Crystal & System & Method & Remark & Ground-state Cl partial charge from intrinsic atomic orbitals [e] \\
\hline
HfO2 film on the Si(001) substrate & added Cl atom (bonded to 1 Si at 2.08 Å; 1.3 Å into the amorphous HfO2 from the interface) at a Si dangling bond (backed by three Si) with added Cl (charge 0; 0.3 Å into the amorphous HfO2 from the interface) in a stack & HSE06 & one small model of the interface & -0.24 \\